DFT results

With DFT (PBEsol), we obtain for Sc4AlN5 (010) (space group Immm, orthorhombic) (film 8.9 angstroms in thickness) an electron affinity of 3.45 eV.